Computed values

## BiPdRb (P213)
r2SCAN with spin-orbit coupling results
mean spin splitting at the Fermi level in r2SCAN: 105 meV

## PdSb3Zr2 (P-4m2)
r2SCAN with spin-orbit coupling results
mean spin splitting at the Fermi level in r2SCAN: 48 meV

## LiAuGe (F-43m)
r2SCAN with spin-orbit coupling results
mean spin splitting at the Fermi level in r2SCAN: 272 meV

## BaBiPd (P-6m2)
r2SCAN with spin-orbit coupling results
mean spin splitting at the Fermi level in r2SCAN: 145 meV

## ZrTe (P-6m2)
r2SCAN with spin-orbit coupling results
mean spin splitting at the Fermi level in r2SCAN: 27 meV

## HNb2SnTa (Ama2)
r2SCAN with spin-orbit coupling results
mean spin splitting at the Fermi level in r2SCAN: 35 meV

## TaSeS (Pm)
r2SCAN with spin-orbit coupling results
mean spin splitting at the Fermi level in r2SCAN: 163 meV

## Au3Bi2Tl (P-6m2)
r2SCAN with spin-orbit coupling results
mean spin splitting at the Fermi level in r2SCAN: 150 meV